Relaxed structures from a DFT study of the etch step *AlF2 + *N + HF(g) + H2O(g) → *AlF2-F + *N-H + H2O(g) (HF splitting its H-F bond over AlF2 and N, with H2O as the proton's relay) on AlN(0001), with three F for every four top Al atoms

They can include metastable forms, forms that only their symmetry keeps from distorting, and reference structures, such as a clean host or a free molecule. Many lattices were held, and may come from another functional. Learned potentials proposed many of the starting structures, and made any amorphous part.

A slab (48 Al, 10 F, 12 H, 48 N and 1 O atoms), relaxed in r2SCAN+rVV10 with the first 57 atoms held:
119
Lattice="10.7517 0 0 -5.3759 9.3113 0 0 0 25" pbc="T T F"
H 1.787 0.009 6
H -0.885 1.552 6
H 1.787 3.095 6
H 7.163 3.113 6
H 4.49 4.656 6
H 1.787 6.216 6
H 7.163 6.198 6
H -0.885 7.759 6
H 1.787 9.302 6
N 7.169 0.002 7.022
N 4.48 1.552 7.022
N 9.854 1.552 7.023
N 1.793 3.105 7.023
N 7.169 3.102 7.022
N -0.896 4.656 7.022
N 4.478 4.656 7.023
N -3.583 6.209 7.022
N 1.793 6.206 7.023
N -0.898 7.759 7.023
N 4.48 7.759 7.022
N -3.583 9.309 7.023
Al 3.621 0.064 7.586
Al 0.896 1.552 7.617
Al 6.198 1.552 7.586
Al 3.621 3.04 7.586
Al -1.755 3.167 7.586
Al 0.823 4.656 7.586
Al 6.272 4.656 7.617
Al -1.755 6.144 7.586
Al 3.621 6.271 7.586
Al 0.896 7.759 7.617
Al 6.198 7.759 7.586
Al 3.621 9.248 7.586
N 3.584 0 9.481
N 8.96 0 9.481
N 0.896 1.552 9.481
N 6.272 1.552 9.481
N -1.792 3.104 9.481
N 3.584 3.104 9.481
N 0.896 4.656 9.481
N 6.272 4.656 9.481
N -1.792 6.207 9.481
N 3.584 6.207 9.481
N -4.48 7.759 9.481
N 0.896 7.759 9.481
Al 1.792 0 10.069
Al 7.168 0 10.069
Al -0.896 1.552 10.069
Al 4.48 1.552 10.069
Al 1.792 3.104 10.069
Al 7.168 3.104 10.069
Al -0.896 4.656 10.069
Al 4.48 4.656 10.069
Al -3.584 6.207 10.069
Al 1.792 6.207 10.069
Al -0.896 7.759 10.069
Al 4.48 7.759 10.069
N 1.811 3.078 11.914
N -0.903 4.659 11.945
N 1.787 6.223 11.938
N -0.901 7.752 11.945
N -3.585 9.306 11.937
N 7.163 0.002 11.962
N -0.902 1.561 11.955
N 4.501 1.553 11.951
N 7.178 3.109 11.977
N 4.473 4.67 11.961
N 7.161 6.204 11.956
N 4.47 7.754 11.968
Al 3.591 0.003 12.547
Al 0.897 1.548 12.539
Al 0.913 4.635 12.466
Al 8.957 0.006 12.577
Al 6.283 1.556 12.612
Al -1.776 3.117 12.612
Al 3.597 3.099 12.562
Al 6.263 4.654 12.587
Al -1.8 6.207 12.57
Al 3.557 6.21 12.602
Al 0.881 7.766 12.574
Al 6.267 7.762 12.556
N 0.953 4.586 14.282
N 3.586 0.008 14.406
N 0.909 1.537 14.392
N 3.605 3.096 14.434
N -4.486 7.773 14.447
N 8.967 0.01 14.462
N 6.3 1.56 14.52
N -1.721 3.154 14.536
N 6.25 4.667 14.464
N -1.817 6.194 14.477
N 3.493 6.225 14.531
N 0.848 7.76 14.452
Al 1.813 0.021 14.977
Al 1.811 3.08 14.983
Al -0.754 4.739 15.008
Al 1.63 6.159 15.009
Al 7.142 6.205 15.024
Al 4.456 7.769 15.046
Al -0.853 1.55 15.076
Al 4.481 1.55 15.072
Al 7.196 3.14 15.124
Al 4.449 4.647 15.099
Al -0.936 7.776 15.103
Al 1.798 9.285 15.097
F 0.257 5.752 16.271
F 1.605 3.177 16.639
F -0.603 1.323 16.726
F 4.232 1.451 16.732
F -1.316 7.894 16.722
F 1.929 8.961 16.724
O 1.843 0.251 16.815
F 7.327 3.316 16.768
F 4.422 4.728 16.755
F 6.803 6.404 16.763
F 4.831 7.579 16.768
H 5.823 6.958 16.915
H 1.132 0.847 17.147
H 2.725 0.548 17.151

A slab (48 Al, 10 F, 12 H, 48 N and 1 O atoms), relaxed in r2SCAN+rVV10 with the first 57 atoms held:
119
Lattice="10.7517 0 0 -5.3759 9.3113 0 0 0 25" pbc="T T F"
H 1.787 0.009 6
H -0.885 1.552 6
H 1.787 3.095 6
H 7.163 3.113 6
H 4.49 4.656 6
H 1.787 6.216 6
H 7.163 6.198 6
H -0.885 7.759 6
H 1.787 9.302 6
N 7.169 0.002 7.022
N 4.48 1.552 7.022
N 9.854 1.552 7.023
N 1.793 3.105 7.023
N 7.169 3.102 7.022
N -0.896 4.656 7.022
N 4.478 4.656 7.023
N -3.583 6.209 7.022
N 1.793 6.206 7.023
N -0.898 7.759 7.023
N 4.48 7.759 7.022
N -3.583 9.309 7.023
Al 3.621 0.064 7.586
Al 0.896 1.552 7.617
Al 6.198 1.552 7.586
Al 3.621 3.04 7.586
Al -1.755 3.167 7.586
Al 0.823 4.656 7.586
Al 6.272 4.656 7.617
Al -1.755 6.144 7.586
Al 3.621 6.271 7.586
Al 0.896 7.759 7.617
Al 6.198 7.759 7.586
Al 3.621 9.248 7.586
N 3.584 0 9.481
N 8.96 0 9.481
N 0.896 1.552 9.481
N 6.272 1.552 9.481
N -1.792 3.104 9.481
N 3.584 3.104 9.481
N 0.896 4.656 9.481
N 6.272 4.656 9.481
N -1.792 6.207 9.481
N 3.584 6.207 9.481
N -4.48 7.759 9.481
N 0.896 7.759 9.481
Al 1.792 0 10.069
Al 7.168 0 10.069
Al -0.896 1.552 10.069
Al 4.48 1.552 10.069
Al 1.792 3.104 10.069
Al 7.168 3.104 10.069
Al -0.896 4.656 10.069
Al 4.48 4.656 10.069
Al -3.584 6.207 10.069
Al 1.792 6.207 10.069
Al -0.896 7.759 10.069
Al 4.48 7.759 10.069
N 4.482 1.543 11.939
N 1.766 3.092 11.908
N 7.145 3.088 11.949
N -0.917 4.66 11.936
N 4.5 4.674 11.921
N 1.806 0.022 11.965
N -0.895 1.549 11.951
N -3.573 6.211 11.951
N 1.808 6.2 11.966
N -0.88 7.763 11.988
N 4.487 7.762 11.958
N 1.776 9.301 11.98
Al 3.571 3.113 12.45
Al 8.936 3.103 12.541
Al 0.878 4.634 12.52
Al 3.599 0.016 12.617
Al 8.951 0.001 12.554
Al 6.244 1.547 12.624
Al 0.893 1.567 12.589
Al 6.284 4.656 12.563
Al -1.786 6.209 12.596
Al 3.612 6.199 12.57
Al 0.911 7.734 12.627
Al -4.457 7.773 12.553
N 3.534 3.173 14.24
N 8.911 3.091 14.398
N 0.848 4.595 14.362
N 6.292 4.664 14.431
N -4.439 7.799 14.421
N 3.58 9.306 14.438
N 3.609 0.04 14.532
N 6.203 1.532 14.543
N 0.866 1.59 14.501
N -1.777 6.2 14.498
N 3.667 6.191 14.499
N 0.961 7.663 14.556
Al 9.812 1.575 14.974
Al 4.516 4.538 15.008
Al -0.904 4.602 15.021
Al 1.86 6.011 15.004
Al 4.527 7.778 14.974
Al 1.81 0.054 15.068
Al 4.352 1.746 15.135
Al 1.88 3.142 15.088
Al 7.136 3.107 15.115
Al -3.584 6.214 15.054
Al -0.874 7.755 15.123
Al 1.784 9.291 15.095
F 2.769 1.953 16.285
F 4.901 3.304 16.293
F 2.388 4.753 16.287
F -0.625 4.239 16.656
F 6.965 6.25 16.709
F 4.747 7.969 16.715
F 7.441 0.039 16.77
O 9.601 1.553 16.83
F 7.476 3.105 16.758
F -0.838 7.847 16.785
F -3.991 9.08 16.808
H -4.89 8.485 16.909
H 8.813 1.001 17.083
H -1.337 2.464 17.155

A slab (48 Al, 10 F, 12 H, 48 N and 1 O atoms), relaxed in r2SCAN+rVV10 with the first 57 atoms held:
119
Lattice="10.7517 0 0 -5.3759 9.3113 0 0 0 25" pbc="T T F"
H 1.787 0.009 6
H -0.885 1.552 6
H 1.787 3.095 6
H 7.163 3.113 6
H 4.49 4.656 6
H 1.787 6.216 6
H 7.163 6.198 6
H -0.885 7.759 6
H 1.787 9.302 6
N 7.169 0.002 7.022
N 4.48 1.552 7.022
N 9.854 1.552 7.023
N 1.793 3.105 7.023
N 7.169 3.102 7.022
N -0.896 4.656 7.022
N 4.478 4.656 7.023
N -3.583 6.209 7.022
N 1.793 6.206 7.023
N -0.898 7.759 7.023
N 4.48 7.759 7.022
N -3.583 9.309 7.023
Al 3.621 0.064 7.586
Al 0.896 1.552 7.617
Al 6.198 1.552 7.586
Al 3.621 3.04 7.586
Al -1.755 3.167 7.586
Al 0.823 4.656 7.586
Al 6.272 4.656 7.617
Al -1.755 6.144 7.586
Al 3.621 6.271 7.586
Al 0.896 7.759 7.617
Al 6.198 7.759 7.586
Al 3.621 9.248 7.586
N 3.584 0 9.481
N 8.96 0 9.481
N 0.896 1.552 9.481
N 6.272 1.552 9.481
N -1.792 3.104 9.481
N 3.584 3.104 9.481
N 0.896 4.656 9.481
N 6.272 4.656 9.481
N -1.792 6.207 9.481
N 3.584 6.207 9.481
N -4.48 7.759 9.481
N 0.896 7.759 9.481
Al 1.792 0 10.069
Al 7.168 0 10.069
Al -0.896 1.552 10.069
Al 4.48 1.552 10.069
Al 1.792 3.104 10.069
Al 7.168 3.104 10.069
Al -0.896 4.656 10.069
Al 4.48 4.656 10.069
Al -3.584 6.207 10.069
Al 1.792 6.207 10.069
Al -0.896 7.759 10.069
Al 4.48 7.759 10.069
N 1.806 3.1 11.933
N -0.928 4.647 11.915
N 4.487 4.668 11.949
N 1.801 6.214 11.942
N 7.156 6.21 11.94
N 1.791 0.013 11.964
N -0.879 1.551 11.962
N 4.481 1.552 11.956
N 7.156 3.089 11.956
N -0.877 7.757 11.955
N 4.477 7.768 11.958
N 1.786 9.299 11.979
Al 0.871 4.653 12.459
Al -1.8 6.204 12.526
Al 8.961 0.009 12.597
Al 6.263 1.541 12.611
Al 0.909 1.578 12.594
Al 3.601 3.116 12.563
Al 8.949 3.092 12.569
Al 6.275 4.649 12.571
Al 3.593 6.216 12.581
Al 0.908 7.737 12.611
Al 6.267 7.764 12.559
Al -1.782 9.31 12.559
N 0.809 4.644 14.27
N 3.613 3.145 14.443
N 8.946 3.089 14.444
N 6.293 4.658 14.441
N -1.814 6.203 14.385
N -4.471 7.773 14.446
N -1.78 9.283 14.444
N 8.965 0.023 14.481
N 6.235 1.523 14.51
N 0.961 1.625 14.508
N 3.588 6.23 14.481
N 0.91 7.666 14.541
Al 1.809 0.021 15.001
Al 1.831 3.269 14.988
Al -0.921 4.65 14.98
Al 1.802 6.031 15.012
Al 7.169 6.2 14.987
Al -0.907 7.716 15.009
Al -0.882 1.583 15.11
Al 4.432 1.56 15.088
Al 7.163 3.09 15.099
Al 4.517 4.682 15.121
Al 4.485 7.788 15.088
Al 1.795 9.285 15.129
F 2.155 4.63 16.269
F -0.679 4.863 16.618
F 3.856 1.522 16.682
F 4.774 4.852 16.749
F -3.226 6.365 16.735
F -1.275 7.578 16.733
F -0.657 1.594 16.761
F 7.205 3.109 16.75
F 4.754 7.938 16.75
F 1.728 9.12 16.778
O -3.705 9.171 16.838
H -2.252 6.897 16.88
H -4.598 8.884 17.166
H 2.112 0.495 17.424

A slab (48 Al, 10 F, 12 H, 48 N and 1 O atoms), relaxed in r2SCAN+rVV10 with the first 57 atoms held:
119
Lattice="10.7517 0 0 -5.3759 9.3113 0 0 0 25" pbc="T T F"
H 1.787 0.009 6
H -0.885 1.552 6
H 1.787 3.095 6
H 7.163 3.113 6
H 4.49 4.656 6
H 1.787 6.216 6
H 7.163 6.198 6
H -0.885 7.759 6
H 1.787 9.302 6
N 7.169 0.002 7.022
N 4.48 1.552 7.022
N 9.854 1.552 7.023
N 1.793 3.105 7.023
N 7.169 3.102 7.022
N -0.896 4.656 7.022
N 4.478 4.656 7.023
N -3.583 6.209 7.022
N 1.793 6.206 7.023
N -0.898 7.759 7.023
N 4.48 7.759 7.022
N -3.583 9.309 7.023
Al 3.621 0.064 7.586
Al 0.896 1.552 7.617
Al 6.198 1.552 7.586
Al 3.621 3.04 7.586
Al -1.755 3.167 7.586
Al 0.823 4.656 7.586
Al 6.272 4.656 7.617
Al -1.755 6.144 7.586
Al 3.621 6.271 7.586
Al 0.896 7.759 7.617
Al 6.198 7.759 7.586
Al 3.621 9.248 7.586
N 3.584 0 9.481
N 8.96 0 9.481
N 0.896 1.552 9.481
N 6.272 1.552 9.481
N -1.792 3.104 9.481
N 3.584 3.104 9.481
N 0.896 4.656 9.481
N 6.272 4.656 9.481
N -1.792 6.207 9.481
N 3.584 6.207 9.481
N -4.48 7.759 9.481
N 0.896 7.759 9.481
Al 1.792 0 10.069
Al 7.168 0 10.069
Al -0.896 1.552 10.069
Al 4.48 1.552 10.069
Al 1.792 3.104 10.069
Al 7.168 3.104 10.069
Al -0.896 4.656 10.069
Al 4.48 4.656 10.069
Al -3.584 6.207 10.069
Al 1.792 6.207 10.069
Al -0.896 7.759 10.069
Al 4.48 7.759 10.069
N 4.492 1.547 11.924
N 1.768 3.104 11.905
N -0.933 4.656 11.93
N 4.496 4.66 11.933
N 1.803 0.017 11.962
N 9.852 1.548 11.954
N 7.149 3.098 11.964
N 1.818 6.208 11.953
N 7.155 6.225 11.972
N -0.869 7.74 11.955
N 4.495 7.764 11.978
N 1.78 9.302 11.98
Al 3.572 3.098 12.464
Al 0.865 4.657 12.476
Al -1.755 9.308 12.542
Al 6.251 1.548 12.618
Al 0.893 1.571 12.556
Al 8.941 3.099 12.566
Al 6.274 4.66 12.593
Al -1.803 6.21 12.583
Al 3.62 6.197 12.583
Al 0.914 7.733 12.611
Al -4.464 7.791 12.622
Al 3.578 9.309 12.585
N 3.511 3.099 14.273
N 0.814 4.655 14.307
N 0.9 1.63 14.447
N 8.931 3.088 14.445
N -1.694 9.305 14.393
N 8.95 0.005 14.471
N 6.218 1.538 14.533
N 6.27 4.662 14.48
N -1.809 6.21 14.467
N 3.664 6.157 14.496
N 0.961 7.66 14.536
N -4.429 7.874 14.551
Al 1.932 0.164 15.002
Al -0.89 1.562 15.021
Al 1.807 3.222 14.958
Al 4.481 4.494 15.048
Al -0.923 4.647 15.025
Al 1.858 6.032 14.973
Al 4.366 1.658 15.121
Al 7.15 3.101 15.101
Al -3.589 6.237 15.117
Al -0.877 7.742 15.076
Al 4.497 7.776 15.115
Al 1.781 9.285 15.086
F 2.364 4.572 16.227
F 2.784 1.333 16.275
F 4.81 3.18 16.325
F -0.65 1.478 16.714
F -0.62 4.56 16.667
F -0.952 7.93 16.731
F 7.398 3.089 16.787
F 7.048 6.184 16.773
F 4.301 7.75 16.774
F 1.748 9.293 16.791
H 9.193 1.425 17.949
H 7.804 0.707 17.981
H 7.885 2.262 17.981
O 8.306 1.458 18.426

A slab (48 Al, 10 F, 10 H and 48 N atoms), relaxed in r2SCAN+rVV10 with the first 57 atoms held:
116
Lattice="10.7517 0 0 -5.3759 9.3113 0 0 0 25" pbc="T T F"
H 1.787 0.009 6
H -0.885 1.552 6
H 1.787 3.095 6
H 7.163 3.113 6
H 4.49 4.656 6
H 1.787 6.216 6
H 7.163 6.198 6
H -0.885 7.759 6
H 1.787 9.302 6
N 7.169 0.002 7.022
N 4.48 1.552 7.022
N 9.854 1.552 7.023
N 1.793 3.105 7.023
N 7.169 3.102 7.022
N -0.896 4.656 7.022
N 4.478 4.656 7.023
N -3.583 6.209 7.022
N 1.793 6.206 7.023
N -0.898 7.759 7.023
N 4.48 7.759 7.022
N -3.583 9.309 7.023
Al 3.621 0.064 7.586
Al 0.896 1.552 7.617
Al 6.198 1.552 7.586
Al 3.621 3.04 7.586
Al -1.755 3.167 7.586
Al 0.823 4.656 7.586
Al 6.272 4.656 7.617
Al -1.755 6.144 7.586
Al 3.621 6.271 7.586
Al 0.896 7.759 7.617
Al 6.198 7.759 7.586
Al 3.621 9.248 7.586
N 3.584 0 9.481
N 8.96 0 9.481
N 0.896 1.552 9.481
N 6.272 1.552 9.481
N -1.792 3.104 9.481
N 3.584 3.104 9.481
N 0.896 4.656 9.481
N 6.272 4.656 9.481
N -1.792 6.207 9.481
N 3.584 6.207 9.481
N -4.48 7.759 9.481
N 0.896 7.759 9.481
Al 1.792 0 10.069
Al 7.168 0 10.069
Al -0.896 1.552 10.069
Al 4.48 1.552 10.069
Al 1.792 3.104 10.069
Al 7.168 3.104 10.069
Al -0.896 4.656 10.069
Al 4.48 4.656 10.069
Al -3.584 6.207 10.069
Al 1.792 6.207 10.069
Al -0.896 7.759 10.069
Al 4.48 7.759 10.069
N 1.827 3.072 11.917
N -0.909 4.641 11.91
N 4.475 4.676 11.949
N 1.791 6.201 11.937
N 7.145 6.236 11.915
N -0.894 7.767 11.926
N 1.79 0.009 11.953
N 4.522 1.544 11.953
N 9.845 1.565 12.016
N 7.155 3.114 11.965
N 4.468 7.766 12.002
N 1.788 9.279 11.983
Al 0.897 4.621 12.44
Al 3.63 3.095 12.527
Al -1.812 6.208 12.456
Al 3.59 0.011 12.557
Al 6.308 1.545 12.616
Al 0.911 1.557 12.577
Al 8.93 3.144 12.619
Al 6.273 4.693 12.568
Al 3.563 6.206 12.622
Al 0.869 7.71 12.578
Al -4.48 7.777 12.613
Al 3.572 9.308 12.637
N 0.864 4.521 14.245
N -1.819 6.181 14.267
N 3.636 0.021 14.421
N 3.701 3.077 14.4
N 6.218 4.883 14.39
N 6.432 1.452 14.54
N 1.111 1.603 14.468
N 8.818 3.293 14.534
N 0.759 7.537 14.49
N -4.481 7.835 14.51
N 3.485 6.19 14.551
N 3.446 9.278 14.578
H 0.175 1.609 14.877
Al 1.942 3.208 14.945
Al -0.849 4.753 14.905
Al 4.494 4.652 15.041
Al -1.064 7.688 14.989
Al 4.578 1.528 15.073
Al 8.341 1.671 15.132
Al 1.652 5.95 15.125
Al -3.485 6.333 15.076
Al 1.613 8.988 15.12
Al 1.883 0.001 15.21
Al 4.473 7.759 15.154
Al 7.007 3.722 15.606
F 2.311 4.418 16.284
F -0.04 5.647 16.281
F -2.328 7.57 16.272
F 5.358 3.88 16.469
F 7.654 5.152 16.478
F 4.426 1.369 16.721
F 7.726 2.42 16.657
F 1.504 0.383 16.789
F 4.595 7.432 16.786
F 1.684 8.893 16.78
